compound	case	functional	remark	result
the reaction NH3* + Br* → NH2* + HBr* on Mo(111)	-	harmonic transition-state theory on RPBE//rev-vdW-DF2	-	log10 of the forward rate constant in site⁻¹ s⁻¹ at 200 °C and unit coverages -7.7; log10 of the forward rate constant in site⁻¹ s⁻¹ at 300 °C and unit coverages -4.2; log10 of the forward rate constant in site⁻¹ s⁻¹ at 400 °C and unit coverages -1.7; log10 of the backward rate constant in site⁻¹ s⁻¹ at 300 °C and unit coverages 11.0
reaction Ru(EtCp)(dmpd)* → Ru(cyclo[C(CHCH3)CHCHCHCH])(dmpd)* + H* on Ru(0001)	dmpd: 2,4-dimethylpentadienyl	harmonic transition-state theory on optB88-vdW//rev-vdW-DF2	the same calculation in rev-vdW-DF2 missed its lab check on barriers; an adsorbed state has a lower form, perhaps behind a barrier	log10(k_f/s⁻¹) at 200 °C 8.9; log10(k_f/s⁻¹) at 300 °C 9.5; log10(k_f/s⁻¹) at 400 °C 10.0
the reaction RhCl(PF3)2* + B* → Rh(PF3)2* + BCl* on Rh(211)	-	harmonic transition-state theory on rev-vdW-DF2	this method missed its lab check on barriers; a bond is so stretched that an adsorbate may be little more than its pieces; the barrier may be far too high, as the path may not begin at the reactant's lowest pose; the path may not begin at the reactant's pose	log10 of the forward rate constant in site⁻¹ s⁻¹ at 200 °C and unit coverages -3.1; log10 of the forward rate constant in site⁻¹ s⁻¹ at 300 °C and unit coverages -0.5; log10 of the forward rate constant in site⁻¹ s⁻¹ at 400 °C and unit coverages 1.4
dissociation step *CC(CF3)O → *CF3CO + *C on the (111) facet of Ir	-	harmonic transition-state theory on rev-vdW-DF2	this method missed its lab check on barriers	log10(k_f/s⁻¹) at 200 °C 6.4; log10(k_f/s⁻¹) at 300 °C 7.6; log10(k_f/s⁻¹) at 400 °C 8.4; log10 of the backward rate constant in site⁻¹ s⁻¹ at 300 °C and unit coverages 6.3
SiF3I* → SiF2I* + F* on the Si-terminated tetragonal WSi2(112) surface	-	harmonic transition-state theory on r²SCAN+rVV10//rev-vdW-DF2	the same calculation in rev-vdW-DF2 missed its lab check on barriers	log10(k_f/s⁻¹) at 200 °C 3.1; log10(k_f/s⁻¹) at 300 °C 4.8; log10(k_f/s⁻¹) at 400 °C 5.9; log10 of the backward rate constant in site⁻¹ s⁻¹ at 300 °C and unit coverages -6.1; log₁₀ of the surface reaction probability per collision from the gas phase at 300 °C -8.3